Calculated properties

zinc-blende boron arsenide, Ta interstitial, charge +1 by DFT (r2SCAN) -> distance from Ta to As (the 4th to 6th nearest As) 2.65 Å, stretching force constant between Ta and As (the 4th to 6th nearest As) 7.8 eV/Å²